- triclinic C20H18N2O6 [P-1]: HSE06 hybrid DFT calculated least direct gap 0.83 eV, calculated band gap with spin-orbit coupling 0.73 eV
- rhombohedral K3BN2 [R-3c]: HSE06 hybrid DFT calculated least direct gap 2.97 eV, calculated band gap with spin-orbit coupling 2.91 eV
- triclinic V3OF11 [P-1]: HSE06 hybrid DFT calculated least direct gap 3.54 eV
- tetragonal Ba3MnS5 [I4/mcm]: HSE06 hybrid DFT calculated least direct gap 1.04 eV